- interstitial Si near the interface of HfO2/SiO2 on Si(001), 2.6 Å into the amorphous SiO2 from interface 1, the upper (001) face of Si against SiO2, bonded to 2 O at charge +2, bonded to 1 O + 2 Si at charge -2: hybrid DFT (HSE06) (remark: one site in one model; one charge is only metastable; includes a wider rearrangement of the stack; the defect moves or rebonds away from this site; this method missed its lab check) (0/-1) charge transition level above the Si VBM 1.28 eV, trap depth below the Si conduction band, 0/-1 transition -0.15 eV, E$_t$ − E$_v$ (0/-1), a-SiO$_2$ 5.05 eV, CTL (0/-1) depth below the a-SiO$_2$ CBM 2.42 eV, E$_t$ − E$_v$ (0/-1), a-HfO$_2$ 4.48 eV, CTL (0/-1) depth below the a-HfO$_2$ CBM 1.08 eV
- interstitial H near the interface of SiO2 on Si(001) (model 2), 0.1 Å into the Si from interface 1, bonded to 2 Si at charge +1, bonded to 1 Si at charge -1: hybrid DFT (HSE06) (remark: one site in one model; includes a wider rearrangement of the stack; its rebonding leaves an atom further out short of a bond; its depth differs with its charge; this method missed its lab check) (+1/-1) charge transition level above the Si VBM 0.75 eV, trap depth below the Si conduction band, +1/-1 transition 0.37 eV, E$_t$ − E$_v$ (+1/-1), a-SiO$_2$ 4.52 eV, CTL (+1/-1) depth below the a-SiO$_2$ CBM 2.96 eV
- O vacancy near the interface in Hf$_{0.5}$Zr$_{0.5}$O$_2$/SiO$_2$/Si(001), 2.1 Å into the amorphous SiO2 from interface 2, the first interface of SiO2 with Hf0.5Zr0.5O2, at a site bonded to 2 Si: hybrid DFT (HSE06) (remark: one site in one model; one charge is only metastable; includes a wider rearrangement of the stack; not converged with the cell's size; this method missed its lab check) (+1/0) charge transition level above the Si VBM -0.48 eV, trap depth below the Si conduction band, +1/0 transition 1.60 eV, E$_t$ − E$_v$ (+1/0), a-SiO$_2$ 3.16 eV, CTL (+1/0) depth below the a-SiO$_2$ CBM 4.31 eV, E$_t$ − E$_v$ (+1/0), a-Hf$_{0.5}$Zr$_{0.5}$O$_2$ 2.63 eV, CTL (+1/0) depth below the a-Hf$_{0.5}$Zr$_{0.5}$O$_2$ CBM 2.68 eV
- interstitial H near the interfaces of ZrO$_2$ on an interfacial SiO$_2$ layer on Si(001), 1.4 Å into the amorphous ZrO2 from interface 3, the second interface of SiO2 with ZrO2, bonded to 1 O at charge +1, bonded to 2 Zr at charge -1: HISS (remark: one site in one model; one charge is only metastable; the H stays a proton, with its electrons on the stack's own atoms; not converged with the cell's size; the same calculation in HSE06 missed its lab check) (0/-1) charge transition level above the Si VBM -0.17 eV
- B on Si's site with added H near the interface of HfO2 on Si(001), 0.0 Å into the amorphous HfO2 from interface 1, the upper (001) face of Si against HfO2: TASK (remark: one site in one model; the passivant doesn't stay bonded at the defect; includes a wider rearrangement of the stack; the same calculation in HSE06 missed its lab check) (+2/0) charge transition level above the Si VBM 0.19 eV
- near-interface N vacancy complexed with 2 H atoms at Si$_3$N$_4$/Si(001), 0.3 Å into the amorphous Si3N4 from interface 1: HISS (remark: one site in one model; one charge is only metastable; the passivant doesn't stay bonded at the defect; a nearby site is lower; a lower state of another sort isn't counted; includes a wider rearrangement of the stack; the same calculation in HSE06 missed its lab check) (+1/0) charge transition level above the Si VBM 2.31 eV
- V_Si near the Al$_2$O$_3$/Si(001) interface, 3.0 Å into the Si from interface 2, the lower (001) face of Si against Al2O3, at a site bonded to 4 Si: TASK (remark: one site in one model; one charge is only metastable; a nearby site is lower; a lower state of another sort isn't counted; a broken-symmetry spin state; the same calculation in HSE06 missed its lab check) (+1/0) charge transition level above the Si VBM -0.23 eV
- Ge vacancy near the Si(001)/pseudomorphic Ge interface, 3.6 Å into the Ge from interface 1, at a site bonded to 4 Ge: hybrid DFT (HSE06) (remark: one site in one model; this method missed its lab check) (-1/-2) charge transition level above the Si VBM 1.23 eV, trap depth below the Si conduction band, -1/-2 transition -0.11 eV
- Si$_2$N$_2$O/Si(001) interface, Si dangling bond (backed by three Si, a centre of the Pb family) with N in place of the Si near the interface, 0.9 Å into the Si from interface 1: hybrid DFT (HSE06) (remark: one site in one model; a metastable level; the defect moves or rebonds away from this site; a nearby site is lower; a lower state of another sort isn't counted; this method missed its lab check) (+2/+1) charge transition level above the Si VBM 0.95 eV
- regular Si-Si bond with added H and F near the interface of Si4O5N2 on Si(001), 1.0 Å into the Si from interface 1: hybrid DFT (HSE06) (remark: one site in one model; a metastable level; its rebonding leaves an atom further out short of a bond; the defect moves or rebonds away from this site; this method missed its lab check) (+2/+1) charge transition level above the Si VBM 0.66 eV